DFT results

- BaMg2Ag4 (space group I4/mmm): PET-OMAD-S (machine-learned potential) cell volume per atom 22 Å3/atom
- gamma-titanium aluminide: PET-OMAD-S (machine-learned potential) cell volume per atom 16 Å3/atom